DFT results

DFT (LDA) run on Ruddlesden-Popper Ba4Zr3O10, stress-free, space group Cmce, the ideal Ruddlesden-Popper cell's axes a ≤ b (remark: this method missed its lab check; its symmetry isn't settled; one mode may be slightly unstable) finished: lattice parameter a = 4.150 angstrom, unit-cell dimension b = 4.150 angstrom, unit-cell dimension c = 29.730 angstrom, volume per f.u. = 256.06 Å^3
DFT-PBEsol run on wurtzite AlN with Zn on 8.33% of the cation sites and Ti on 8.33% of the cation sites, (0001) film at -3% biaxial strain, one quasi-random Al40Zn4Ti4N48 cell (remark: not checked against measurements) finished: lattice parameter a = 3.050 angstrom, cell length c = 5.099 angstrom
DFT (r2SCAN) run on layered hexagonal AlN co-doped with 8.33 cat% Mg and 4.17 cat% Ta, held flat, zero pressure, one Al42Mg4Ta2N48 SQS (remark: not checked against measurements) finished: lattice parameter a = 3.331 angstrom, cell length c = 4.174 angstrom
DFT (r2SCAN) run on layered hexagonal (held flat) GaN with Ca on 6.25% of the cation sites and compensating vacancies on 2.08% of the N sites, stress-free, one quasi-random Ga45Ca3N47 cell (remark: not checked against measurements) finished: lattice parameter a = 3.359 angstrom, cell length c = 4.663 angstrom
DFT (LDA) run on Ga0.75Sc0.25N in the NaCl (B1) structure containing 16.7% gadolinium on the metal sites, zero pressure, one Ga28Sc12Gd8N48 SQS (remark: not checked against measurements) finished: lattice parameter a = 4.439 angstrom
DFT (r2SCAN) run on planar-constrained hexagonal h-Al0.67Sc0.33N with 16.7% of the cations replaced by B, on a wurtzite-phase (0001) template at +1% epitaxial strain, single quasirandom Al24Sc16B8N48 supercell (remark: not checked against measurements) finished: lattice parameter a = 3.253 angstrom, cell length c = 4.722 angstrom
r²SCAN+rVV10 run on layered hexagonal (held flat) AlN with Ca on 25% of the cation sites and Si on 25% of the cation sites, stress-free, one quasi-random Al24Ca12Si12N48 cell (remark: not checked against measurements) finished: lattice parameter a = 3.409 angstrom, cell length c = 4.451 angstrom
DFT-PBEsol run on perovskite SrZrO3, (110) film at +2% biaxial strain, space group Pnma, pseudocubic axes a ≤ b (remark: not checked against measurements) finished: lattice parameter a = 4.093 angstrom, unit-cell dimension b = 4.093 angstrom, unit-cell dimension c = 4.171 angstrom, volume per f.u. = 69.84 Å^3, mean octahedron–anion–octahedron bond angle = 155.5 °, maximum absolute deviation of the lattice angles α, β, γ from 90° = 2.2 °